K2PaBr6 [P2_1/c, #14] / r2SCAN+rVV10 / formation enthalpy -1.87 eV atom⁻¹